DFT results

CoIrSb6 in C2/m | DFT-r2SCAN | cell volume per atom 24.3 Å3/atom
BaMg4Pd in Pmma | DFT-r2SCAN | 5p-projected electron count per Ba site in the occupied bands 6.0 | centroid of the occupied Ba 5p PDOS (EF = 0) -14.03 eV | 4d-projected electron count per Pd site in the occupied bands 9.7 | centroid of the occupied Pd 4d PDOS (EF = 0) -3.26 eV
Tl3Ac2PuSe6 in C2/m | r2SCAN+rVV10 shifted to the HSE06 gap | refractive index approximately perpendicular to (001) at a wavelength of 589 nm 2.58 | real part of the refractive index at 589 nm with the electric field 3° off the a axis 2.61 | nb(589 nm) 2.64
Ag6(AsF6)F6 in R-3 | DFT-r2SCAN | Ag-4d N(EF) per eV per Ag atom 0.78 | As-4s N(EF) per eV per As atom 0.004 | As-4p N(EF) per eV per As atom 0.004 | F-2p N(EF) per eV per F atom 0.15
SrCa2F7 in Cm | DFT-r2SCAN | average QTAIM atomic volume of Sr 15.4 Å^3 | average QTAIM atomic volume of Ca 11.6 Å^3 | average QTAIM atomic volume of F 13.5 Å^3
RhPdSn6 in C2/m | DFT-r2SCAN | cell volume per atom 24.0 Å3/atom
Zr4Zn2In in Cc | DFT-r2SCAN | 5p-projected electron count per In site in the occupied bands 2.6 | centroid of the occupied In 5p PDOS (EF = 0) -2.03 eV
In2SiO5 in Pnnm | DFT-r2SCAN | elastic stiffness constant C11 123 GPa | elastic stiffness constant C12 79.8 GPa | elastic stiffness constant C13 87.1 GPa | elastic stiffness constant C22 213 GPa | elastic stiffness constant C23 94.4 GPa | elastic stiffness constant C33 222 GPa